Relaxed structures from a DFT study of these cases:
- an O vacancy with added 2 H near the interface of SiO2 on the polar faces of GaN
- an O vacancy near the interface of SiO2 on the polar faces of GaN

They can include metastable forms and reference structures, such as a clean host or a free molecule. Learned potentials proposed many of the starting structures, and made any amorphous part.

A periodic cell (Ga79H8N75O72Si33, charge +2), relaxed in r2SCAN:
267
Lattice="11.4786 0 0 -0.4415 11.4701 0 0.483 -0.349 25.1699" pbc="T T T"
N 2.284 8.847 0.34
N 8.465 7.239 0.499
N 4.58 11.13 0.599
N 9.401 4.218 0.663
N 6.246 4.913 0.683
N 3.254 5.787 0.655
N 0.125 6.53 0.676
N 5.42 8.017 0.728
N 1.898 0.505 0.818
N 1.017 3.508 0.818
N 10.713 9.607 0.807
N 7.721 10.374 0.816
N 10.316 1.211 0.877
N 7.205 1.946 0.86
N 4.127 2.751 0.956
Ga 4.092 9.371 1.236
Ga 8.03 5.463 1.263
Ga 1.879 7.08 1.283
Ga 10.246 7.782 1.27
Ga 7.207 8.578 1.347
Ga 1.018 10.142 1.323
Ga 6.761 0.138 1.385
Ga 3.724 0.913 1.383
Ga 8.984 2.458 1.426
Ga 2.776 4.025 1.405
Ga 11.127 4.769 1.368
Ga 5.02 6.221 1.423
Ga 0.556 1.737 1.502
Ga 5.897 3.21 1.507
Ga 9.442 10.924 1.499
N 8.058 5.515 3.232
N 1.901 7.069 3.228
N 10.254 7.798 3.23
N 4.086 9.334 3.208
N 6.752 0.14 3.329
N 3.68 0.913 3.33
N 2.769 4.008 3.331
N 11.15 4.753 3.3
N 4.991 6.266 3.326
N 7.193 8.559 3.281
N 1.027 10.093 3.257
N 0.584 1.701 3.405
N 8.955 2.461 3.365
N 5.877 3.216 3.41
N 9.416 10.869 3.407
Ga 0.118 6.546 3.92
Ga 8.507 7.279 3.947
Ga 5.417 8.069 3.94
Ga 2.348 8.839 3.943
Ga 1.911 0.403 3.978
Ga 10.288 1.194 4.034
Ga 7.194 1.921 4.011
Ga 4.09 2.709 4.001
Ga 1.006 3.498 3.996
Ga 9.377 4.259 3.966
Ga 6.326 5.008 4.002
Ga 3.216 5.785 3.963
Ga 10.74 9.566 3.955
Ga 7.636 10.339 3.987
Ga 4.547 11.101 3.972
N 1.894 0.393 5.915
N 7.175 1.927 5.935
N 4.079 2.709 5.939
N 1 3.476 5.916
N 9.373 4.257 5.903
N 6.308 5.013 5.929
N 3.227 5.776 5.891
N 0.129 6.536 5.87
N 8.507 7.287 5.895
N 5.425 8.062 5.893
N 2.349 8.84 5.886
N 10.749 9.57 5.893
N 7.636 10.335 5.926
N 4.546 11.101 5.919
N 10.287 1.177 5.965
Ga 8.939 2.464 6.549
Ga 11.149 4.742 6.541
Ga 1.907 7.051 6.52
Ga 10.271 7.804 6.548
Ga 6.756 0.141 6.581
Ga 3.652 0.906 6.564
Ga 0.595 1.686 6.578
Ga 5.859 3.225 6.57
Ga 2.75 4.005 6.569
Ga 8.058 5.519 6.607
Ga 4.985 6.282 6.585
Ga 7.189 8.558 6.584
Ga 4.112 9.322 6.586
Ga 1.015 10.093 6.59
Ga 9.416 10.832 6.56
N 1.928 7.05 8.437
N 6.764 0.14 8.527
N 3.643 0.905 8.507
N 0.607 1.672 8.525
N 8.921 2.456 8.468
N 5.844 3.23 8.506
N 2.719 4.014 8.499
N 11.141 4.718 8.475
N 4.989 6.275 8.538
N 10.263 7.801 8.491
N 7.197 8.559 8.539
N 4.127 9.317 8.547
N 9.435 10.814 8.499
N 8.034 5.51 8.56
N 1.017 10.095 8.555
Ga 10.269 1.176 9.03
Ga 0.159 6.523 9.015
Ga 7.164 1.948 9.146
Ga 4.049 2.731 9.077
Ga 9.373 4.221 9.145
Ga 4.545 11.134 9.139
Ga 1.908 0.399 9.243
Ga 0.976 3.463 9.201
Ga 3.215 5.775 9.191
Ga 8.513 7.285 9.212
Ga 5.459 8.029 9.222
Ga 2.335 8.798 9.159
Ga 10.747 9.545 9.223
Ga 7.674 10.343 9.183
Ga 6.263 4.986 9.253
N 10.232 1.183 10.904
N 0.223 6.52 10.877
N 3.984 2.759 10.957
N 7.123 1.951 11.09
N 9.355 4.202 11.08
N 3.226 5.765 11.11
N 2.373 8.798 11.104
N 7.738 10.364 11.127
N 4.533 11.15 11.113
N 0.9 3.429 11.217
N 8.509 7.266 11.183
N 5.482 8.047 11.238
N 1.927 0.403 11.296
N 6.212 4.954 11.26
N 10.79 9.484 11.253
Ga 4.129 9.342 11.5
Ga 11.104 4.841 11.62
Ga 6.797 0.156 11.72
Ga 0.432 1.571 11.718
Ga 8.919 2.412 11.682
Ga 5.718 3.116 11.735
Ga 10.347 7.592 11.685
Ga 9.536 10.904 11.693
Ga 3.748 1.046 11.754
Ga 2.717 3.999 11.804
Ga 8.014 5.446 11.78
Ga 1.893 6.997 11.8
Ga 7.27 8.612 11.899
Ga 1.092 10.029 11.934
Ga 4.91 6.263 11.979
O 10.624 6.036 13.07
O 10.947 0.312 13.199
O 4.883 2.015 13.207
H 2.735 3.942 13.328
H 1.68 6.92 13.308
O 8.913 1.963 13.44
O 6.181 11.269 13.453
O 8.168 5.302 13.571
O 7.405 8.911 13.695
O 1.454 9.741 13.68
O 4.787 6.356 13.808
Si 9.804 0.906 14.265
Si 9.593 5.565 14.252
Si 7.063 10.329 14.414
Si 4.952 2.391 14.812
O 8.482 11.099 14.766
O 6.043 3.612 14.879
O 3.145 8.049 14.946
O 10.115 4.228 14.97
Si 2.372 9.468 14.959
O 3.532 10.616 14.978
Si 3.919 6.643 15.142
O 3.493 2.866 15.319
O 9.613 6.806 15.295
O 2.812 5.451 15.353
O 10.557 1.656 15.484
O 0.96 3.476 15.668
O 6.092 10.207 15.726
O 5.425 1.172 15.755
Si 10.873 3.183 15.935
Si 2.477 3.974 15.917
Si 4.731 11.052 15.982
O 7.347 5.817 16.056
Si 6.762 4.284 16.169
O 1.521 9.546 16.325
Si 8.498 6.923 16.443
O 4.765 6.75 16.571
O 7.892 3.267 16.711
O 8.167 8.502 16.667
O 10.477 9.876 16.878
O 5.611 4.397 17.316
O 10.342 3.331 17.482
O 2.607 4.012 17.514
Si 0.47 9.585 17.514
Si 8.994 9.632 17.494
O 4.227 10.776 17.504
O 8.077 10.949 17.701
Si 5.241 5.881 17.874
O 9.087 6.459 17.883
Si 8.811 3.175 18.048
O 0.47 8.157 18.323
O 0.908 10.775 18.557
O 6.563 6.376 18.739
O 8.557 1.798 18.843
Si 2.69 4.8 18.893
O 4.019 5.735 18.932
Si 4.87 -0.206 19.024
Si 7.993 0.299 19.007
O 9.351 9.173 19.023
O 8.347 4.33 19.105
Si 8.111 5.932 19.062
O 6.404 0.242 19.196
O 1.381 5.731 19.153
O 3.997 1.141 19.303
Si 0.982 7.244 19.549
O 2.791 3.609 19.98
O 3.995 10.033 20.04
Si 1.187 -0.227 20.101
O 2.334 7.911 20.145
Si 3.132 2.073 20.3
Si 9.412 10.093 20.36
O 8.131 11.064 20.362
O 1.724 1.264 20.453
O 8.621 6.573 20.466
O 10.676 11.089 20.509
O 11.299 7.166 20.744
Si 2.853 9.248 20.877
O 1.578 10.224 21.054
Si 9.765 7.351 21.281
O 9.485 8.934 21.483
O 4.066 2.315 21.64
O 5.306 0.043 22.408
O 3.169 8.694 22.417
H 4.469 4.069 22.614
H 0.53 8.104 22.614
Si 4.86 1.519 22.799
O 9.704 6.786 22.844
O 4.88 4.689 23.254
O 2.493 5.775 23.415
O 6.018 2.425 23.5
O 11.194 4.545 23.505
O 0.884 7.907 23.502
O 5.474 8.834 23.476
O 9.797 2.244 23.585
O 8.463 4.473 23.574
O 1.101 1.23 23.715
O 6.974 6.503 23.665
O 7.731 -0.305 23.75
O 8.207 8.625 23.788
Si 2.319 8.821 23.784
O 1.817 10.338 23.757
Ga 5.562 10.61 23.801
O 9.886 10.638 23.788
O 3.677 1.232 23.926
Ga 6.704 4.112 23.932
Ga 0.75 5.934 23.946
Si 8.527 7.056 23.938
Si 9.862 3.777 24.018
Ga 10.841 0.881 24.083
Si 3.935 5.805 24.098
Si 2.34 0.399 24.25
Si 5.668 7.43 24.156
Si 8.42 10.154 24.216
H 7.668 1.564 25.005
H 1.466 3.059 24.969
H 11.102 9.386 24.966
H 4.676 2.397 25.113

A periodic cell (Ga79H8N75O72Si33, charge +2), relaxed in r2SCAN:
267
Lattice="11.4786 0 0 -0.4415 11.4701 0 0.483 -0.349 25.1699" pbc="T T T"
N 2.293 8.878 0.334
N 8.471 7.261 0.499
N 4.606 11.14 0.627
N 9.407 4.234 0.666
N 6.263 4.928 0.704
N 3.25 5.821 0.685
N 0.127 6.548 0.666
N 5.43 8.057 0.693
N 1.911 0.525 0.803
N 1.03 3.528 0.814
N 10.724 9.626 0.813
N 7.736 10.397 0.821
N 10.325 1.229 0.881
N 7.215 1.959 0.871
N 4.141 2.769 0.95
Ga 8.031 5.472 1.26
Ga 1.886 7.089 1.274
Ga 10.255 7.796 1.268
Ga 7.221 8.595 1.345
Ga 4.092 9.378 1.252
Ga 1.026 10.169 1.326
Ga 6.791 0.161 1.423
Ga 3.727 0.945 1.384
Ga 8.993 2.48 1.43
Ga 2.792 4.05 1.402
Ga 11.133 4.785 1.361
Ga 5.026 6.223 1.419
Ga 0.568 1.76 1.496
Ga 5.908 3.234 1.513
Ga 9.459 10.945 1.51
N 8.07 5.531 3.237
N 1.902 7.088 3.227
N 10.261 7.814 3.229
N 4.093 9.348 3.21
N 6.763 0.154 3.349
N 3.688 0.927 3.328
N 2.779 4.022 3.332
N 11.159 4.768 3.296
N 5 6.288 3.325
N 7.199 8.575 3.277
N 1.036 10.111 3.257
N 0.593 1.716 3.401
N 8.964 2.475 3.369
N 5.884 3.228 3.418
N 9.425 10.884 3.414
Ga 0.125 6.559 3.918
Ga 8.515 7.291 3.946
Ga 5.427 8.082 3.944
Ga 2.351 8.851 3.945
Ga 1.919 0.42 3.98
Ga 10.298 1.211 4.036
Ga 7.204 1.942 4.02
Ga 4.097 2.726 4.004
Ga 1.015 3.514 3.994
Ga 9.386 4.276 3.967
Ga 6.335 5.025 3.998
Ga 3.221 5.803 3.958
Ga 10.75 9.579 3.956
Ga 7.648 10.349 3.997
Ga 4.552 11.116 3.977
N 1.901 0.404 5.915
N 7.183 1.939 5.942
N 4.085 2.719 5.941
N 1.006 3.487 5.915
N 9.381 4.268 5.905
N 6.314 5.024 5.929
N 3.233 5.788 5.889
N 0.135 6.546 5.87
N 8.513 7.298 5.895
N 5.432 8.074 5.895
N 2.355 8.851 5.886
N 10.758 9.581 5.894
N 7.644 10.345 5.932
N 4.552 11.111 5.921
N 10.295 1.188 5.967
Ga 11.156 4.752 6.542
Ga 1.912 7.06 6.52
Ga 10.278 7.813 6.548
Ga 6.763 0.152 6.583
Ga 3.658 0.918 6.566
Ga 0.602 1.698 6.58
Ga 8.947 2.475 6.552
Ga 5.866 3.238 6.57
Ga 2.757 4.017 6.567
Ga 8.064 5.529 6.606
Ga 4.991 6.292 6.584
Ga 7.196 8.566 6.587
Ga 4.118 9.332 6.588
Ga 1.022 10.104 6.591
Ga 9.425 10.843 6.561
N 1.932 7.056 8.438
N 6.769 0.147 8.527
N 3.647 0.912 8.507
N 0.614 1.679 8.527
N 8.927 2.462 8.47
N 5.85 3.237 8.507
N 2.724 4.021 8.497
N 11.147 4.725 8.476
N 4.994 6.282 8.536
N 10.269 7.807 8.49
N 7.203 8.564 8.54
N 4.131 9.323 8.547
N 9.442 10.821 8.499
N 8.039 5.515 8.559
N 1.023 10.101 8.556
Ga 10.275 1.183 9.032
Ga 0.163 6.529 9.018
Ga 7.169 1.955 9.146
Ga 4.054 2.738 9.076
Ga 9.379 4.227 9.147
Ga 4.549 11.14 9.137
Ga 1.914 0.405 9.245
Ga 0.982 3.47 9.201
Ga 3.22 5.781 9.19
Ga 8.519 7.289 9.21
Ga 5.464 8.034 9.222
Ga 2.341 8.804 9.16
Ga 10.752 9.55 9.221
Ga 7.68 10.349 9.18
Ga 6.268 4.993 9.253
N 10.238 1.186 10.905
N 0.224 6.522 10.882
N 3.988 2.76 10.954
N 7.127 1.954 11.089
N 9.359 4.202 11.081
N 3.23 5.768 11.107
N 2.379 8.8 11.105
N 7.743 10.366 11.121
N 4.537 11.153 11.107
N 0.905 3.433 11.217
N 8.514 7.264 11.179
N 5.485 8.048 11.237
N 10.791 9.485 11.247
N 1.931 0.403 11.3
N 6.215 4.957 11.261
Ga 4.135 9.346 11.499
Ga 11.107 4.842 11.624
Ga 6.8 0.157 11.713
Ga 0.438 1.574 11.715
Ga 8.922 2.412 11.684
Ga 5.721 3.116 11.731
Ga 10.35 7.594 11.687
Ga 9.539 10.905 11.691
Ga 3.753 1.047 11.755
Ga 2.723 4.002 11.802
Ga 8.017 5.446 11.78
Ga 1.898 6.997 11.801
Ga 7.276 8.611 11.886
Ga 1.09 10.027 11.932
Ga 4.911 6.265 11.981
O 10.623 6.027 13.079
O 10.942 0.301 13.2
O 4.878 1.994 13.2
H 2.748 3.939 13.325
H 1.686 6.905 13.307
O 8.906 1.948 13.438
O 6.18 11.246 13.441
O 8.166 5.289 13.569
O 7.425 8.895 13.681
O 1.415 9.697 13.677
O 4.776 6.359 13.81
Si 9.797 0.891 14.264
Si 9.589 5.549 14.256
Si 7.066 10.307 14.399
Si 4.936 2.358 14.808
O 8.476 11.084 14.766
O 6.025 3.58 14.883
O 3.519 10.573 14.932
O 10.105 4.209 14.975
O 3.106 8.014 14.974
Si 2.344 9.437 14.951
Si 3.901 6.616 15.146
O 3.473 2.827 15.31
O 2.804 5.413 15.336
O 9.601 6.782 15.309
O 10.543 1.635 15.489
O 5.403 1.127 15.741
O 0.945 3.452 15.676
O 6.083 10.166 15.697
Si 10.858 3.161 15.942
Si 2.466 3.942 15.913
Si 4.718 11.002 15.941
O 7.331 5.782 16.056
Si 6.744 4.251 16.174
O 1.496 9.552 16.318
Si 8.477 6.889 16.45
O 4.742 6.712 16.578
O 7.874 3.233 16.712
O 8.135 8.466 16.667
O 10.445 9.836 16.874
O 5.595 4.362 17.322
O 10.321 3.3 17.489
O 2.61 3.99 17.505
Si 0.442 9.55 17.503
Si 8.959 9.6 17.488
O 4.214 10.691 17.458
O 8.035 10.913 17.695
Si 5.217 5.842 17.882
O 9.061 6.431 17.894
Si 8.789 3.142 18.053
O 0.472 8.117 18.303
O 0.868 10.727 18.564
O 6.539 6.345 18.743
O 8.522 1.76 18.841
Si 2.675 4.754 18.898
O 4 5.696 18.944
Si 4.811 -0.219 18.955
Si 7.938 0.267 18.995
O 9.32 9.145 19.018
O 3.905 1.114 19.138
O 8.327 4.297 19.109
O 1.366 5.692 19.146
Si 8.085 5.898 19.071
O 6.343 0.223 19.172
Si 0.955 7.198 19.537
O 2.742 3.548 19.963
O 3.909 10.05 20.016
Si 1.127 -0.264 20.1
Si 3.117 2.011 20.239
O 2.303 7.865 20.171
Si 9.363 10.072 20.349
O 1.714 1.198 20.45
O 8.061 11.016 20.351
O 8.583 6.549 20.476
O 10.609 11.093 20.49
O 11.258 7.125 20.705
Si 2.783 9.242 20.838
O 1.47 10.144 21.066
Si 9.742 7.328 21.268
O 4.117 2.143 21.505
O 9.471 8.916 21.475
O 3.221 8.735 22.413
O 5.233 -0.033 22.48
H 0.411 8.268 22.704
Si 4.856 1.515 22.768
O 9.703 6.798 22.845
H 4.676 8.811 22.777
O 4.904 4.574 23.447
O 2.511 5.855 23.445
O 5.477 8.839 23.394
O 6.09 2.294 23.482
O 11.164 4.566 23.5
O 0.887 7.951 23.492
O 9.787 2.254 23.59
O 8.411 4.462 23.604
O 6.996 6.548 23.633
O 7.77 -0.298 23.73
O 1.093 1.242 23.707
O 1.856 10.371 23.728
O 8.199 8.65 23.794
Si 2.303 8.842 23.796
O 9.915 10.645 23.792
O 3.657 1.305 23.905
Ga 6.618 4.063 23.907
Ga 0.763 5.925 23.935
Si 8.535 7.077 23.94
Ga 5.599 10.743 23.902
Si 9.828 3.793 24.017
Ga 10.841 0.904 24.088
Si 3.974 5.695 24.087
Si 2.35 0.437 24.232
Si 5.663 7.355 24.158
Si 8.452 10.168 24.227
H 7.671 1.591 25.016
H 1.487 3.079 24.965
H 11.107 9.415 24.974
H 4.678 2.428 25.104

A periodic cell (Ga79H8N75O72Si33, charge +4), relaxed in HSE06:
267
Lattice="11.4786 0 0 -0.4415 11.4701 0 0.483 -0.349 25.1699" pbc="T T T"
H 4.191 2.708 0.006
N 2.321 8.816 0.344
N 8.49 7.209 0.44
N 5.497 8.114 0.541
N 6.271 4.947 0.649
N 3.179 5.693 0.552
N 9.416 4.231 0.679
N 0.117 6.518 0.664
N 1.965 0.496 0.777
N 10.355 1.227 0.793
N 1.023 3.49 0.845
N 10.71 9.613 0.751
N 7.679 10.477 0.759
N 4.55 11.146 0.765
N 7.213 1.975 0.87
N 4.14 2.707 1.009
Ga 5 6.278 1.245
Ga 1.881 7.05 1.241
Ga 4.095 9.331 1.248
Ga 8.041 5.466 1.337
Ga 10.27 7.788 1.279
Ga 7.278 8.62 1.319
Ga 1.029 10.12 1.318
Ga 9.013 2.451 1.426
Ga 11.158 4.768 1.394
Ga 9.443 10.946 1.43
Ga 6.763 0.191 1.487
Ga 3.706 0.912 1.531
Ga 0.582 1.716 1.486
Ga 5.911 3.245 1.513
Ga 2.771 3.976 1.487
N 8.069 5.521 3.249
N 4.988 6.294 3.185
N 1.913 7.059 3.181
N 10.267 7.802 3.214
N 7.221 8.572 3.231
N 4.103 9.322 3.192
N 1.039 10.094 3.235
N 8.973 2.462 3.347
N 11.163 4.752 3.305
N 9.425 10.877 3.341
N 6.759 0.158 3.378
N 3.679 0.914 3.413
N 0.598 1.69 3.381
N 5.886 3.235 3.403
N 2.784 4.002 3.371
Ga 3.239 5.802 3.944
Ga 0.136 6.546 3.923
Ga 5.437 8.062 3.914
Ga 2.356 8.826 3.932
Ga 10.745 9.577 3.943
Ga 1.902 0.395 4.019
Ga 10.301 1.188 4.031
Ga 7.21 1.951 4.036
Ga 1.01 3.488 4.018
Ga 9.394 4.256 3.985
Ga 6.309 5.039 3.981
Ga 8.525 7.293 3.955
Ga 7.662 10.349 3.993
Ga 4.556 11.086 4.013
Ga 4.112 2.72 4.054
N 1.898 0.393 5.93
N 10.297 1.179 5.949
N 7.187 1.942 5.94
N 1.008 3.475 5.92
N 9.383 4.261 5.902
N 6.31 5.029 5.9
N 3.246 5.785 5.865
N 0.142 6.54 5.857
N 8.519 7.295 5.881
N 5.443 8.061 5.857
N 2.359 8.841 5.864
N 10.758 9.577 5.869
N 7.652 10.34 5.913
N 4.557 11.098 5.932
N 4.095 2.715 5.963
Ga 1.92 7.052 6.518
Ga 10.285 7.81 6.548
Ga 6.772 0.148 6.588
Ga 3.66 0.908 6.585
Ga 0.6 1.689 6.599
Ga 8.954 2.468 6.562
Ga 5.874 3.243 6.587
Ga 2.76 4.016 6.577
Ga 11.16 4.747 6.552
Ga 8.062 5.526 6.604
Ga 4.996 6.291 6.59
Ga 7.2 8.562 6.583
Ga 4.125 9.315 6.586
Ga 1.023 10.089 6.596
Ga 9.431 10.836 6.565
N 1.938 7.05 8.426
N 6.777 0.148 8.519
N 3.653 0.91 8.511
N 0.617 1.677 8.529
N 8.934 2.462 8.468
N 5.857 3.242 8.51
N 2.727 4.02 8.497
N 11.15 4.724 8.474
N 8.041 5.515 8.546
N 5 6.281 8.529
N 10.276 7.806 8.479
N 7.207 8.563 8.525
N 4.139 9.317 8.534
N 1.027 10.095 8.547
N 9.449 10.818 8.49
Ga 10.279 1.18 9.037
Ga 0.168 6.528 9.021
Ga 7.176 1.956 9.15
Ga 4.059 2.738 9.082
Ga 4.557 11.136 9.136
Ga 1.917 0.401 9.249
Ga 0.984 3.469 9.214
Ga 9.382 4.23 9.151
Ga 3.226 5.78 9.195
Ga 8.524 7.288 9.207
Ga 5.472 8.031 9.223
Ga 2.346 8.799 9.153
Ga 10.758 9.547 9.225
Ga 7.686 10.348 9.177
Ga 6.274 4.996 9.267
N 10.242 1.188 10.902
N 0.227 6.524 10.88
N 3.994 2.764 10.957
N 7.132 1.959 11.085
N 9.362 4.212 11.08
N 3.238 5.77 11.106
N 2.387 8.801 11.088
N 7.752 10.372 11.11
N 4.543 11.153 11.102
N 0.904 3.435 11.22
N 8.52 7.269 11.168
N 5.492 8.053 11.229
N 10.797 9.489 11.243
N 1.938 0.407 11.287
N 6.222 4.963 11.267
Ga 4.139 9.347 11.485
Ga 11.109 4.85 11.63
Ga 6.808 0.161 11.704
Ga 3.758 1.049 11.744
Ga 0.441 1.573 11.722
Ga 8.929 2.418 11.678
Ga 5.727 3.12 11.735
Ga 10.353 7.598 11.687
Ga 9.548 10.911 11.687
Ga 2.724 4.005 11.804
Ga 8.026 5.456 11.794
Ga 1.904 7.002 11.793
Ga 7.285 8.619 11.877
Ga 1.102 10.031 11.918
Ga 4.915 6.272 11.987
O 10.62 6.055 13.079
O 10.969 0.337 13.186
O 4.889 2.029 13.209
H 2.744 3.947 13.334
H 1.694 6.918 13.306
O 8.942 1.982 13.433
O 6.203 11.27 13.435
O 8.18 5.324 13.585
O 7.455 8.928 13.663
O 1.482 9.71 13.651
O 4.757 6.394 13.814
Si 9.827 0.924 14.256
Si 9.602 5.578 14.271
Si 7.1 10.336 14.381
O 8.507 11.113 14.744
Si 4.951 2.371 14.82
O 6.039 3.588 14.931
O 10.134 4.242 14.985
O 3.081 8.007 15.036
Si 2.363 9.446 14.951
O 3.56 10.552 14.956
Si 3.916 6.633 15.169
O 3.491 2.832 15.339
O 9.611 6.795 15.344
O 2.845 5.415 15.403
O 10.567 1.666 15.485
O 5.411 1.131 15.743
O 0.967 3.475 15.713
O 6.134 10.19 15.69
Si 10.876 3.188 15.948
Si 2.489 3.942 15.944
Si 4.763 11.006 15.935
O 7.361 5.779 16.113
Si 6.76 4.254 16.218
O 1.473 9.622 16.285
Si 8.499 6.895 16.491
O 4.79 6.74 16.586
O 8.131 8.464 16.723
O 7.883 3.239 16.768
O 10.412 9.856 16.866
O 5.614 4.386 17.367
O 10.342 3.325 17.498
Si 0.414 9.551 17.451
Si 8.945 9.617 17.513
O 4.294 10.698 17.475
O 2.622 3.965 17.553
O 8.019 10.925 17.739
Si 5.264 5.882 17.889
O 9.087 6.457 17.945
Si 8.824 3.168 18.083
O 0.465 8.085 18.192
O 0.835 10.681 18.568
O 6.568 6.361 18.793
Si 4.864 -0.17 18.943
O 8.579 1.787 18.882
Si 2.723 4.795 18.896
O 4.026 5.753 18.942
Si 7.962 0.313 19.023
O 9.349 9.193 19.047
O 3.906 1.136 19.101
Si 8.115 5.916 19.115
O 6.365 0.312 19.231
O 8.37 4.318 19.157
O 1.417 5.717 19.204
Si 0.932 7.232 19.465
O 2.852 3.624 20.031
Si 1.106 -0.209 20.055
Si 3.071 2.03 20.146
O 2.252 7.982 20.089
O 3.99 10.118 20.068
O 1.624 1.309 20.279
Si 9.363 10.109 20.378
O 8.069 11.06 20.388
O 8.605 6.553 20.547
O 10.627 11.107 20.545
O 11.239 7.166 20.614
Si 2.767 9.326 20.75
O 1.579 10.341 21.062
Si 9.778 7.402 21.254
O 4.005 1.946 21.499
O 9.421 8.953 21.507
H 2.358 5.337 22.301
O 3.207 8.702 22.364
H 4.219 8.785 22.667
O 9.823 6.894 22.87
Si 4.442 2.251 22.968
O 2.395 5.58 23.239
O 5.947 2.666 23.363
O 5.054 5.298 23.353
O 5.267 9.055 23.428
O 11.214 4.601 23.501
O 7.087 6.648 23.502
O 0.958 7.82 23.46
O 9.831 2.337 23.558
O 9.603 10.854 23.648
O 7.389 -0.1 23.729
O 4.078 0.711 23.716
O 1.262 1.173 23.668
O 8.565 4.754 23.686
O 1.825 10.241 23.746
O 3.438 3.285 23.762
Si 2.22 8.7 23.809
O 7.79 8.867 23.758
Ga 6.563 4.368 23.9
Ga 0.557 6.129 23.922
Si 8.674 6.466 23.9
Ga 10.915 0.941 24.01
Si 3.69 4.886 24.035
Si 6.408 8.054 24.032
Si 9.944 3.822 24.082
Ga 5.253 10.9 24.072
Si 2.452 0.278 24.217
Si 8.176 10.396 24.164
H 11.13 9.317 24.903
H 7.664 1.581 25.02
H 1.533 3.063 24.999
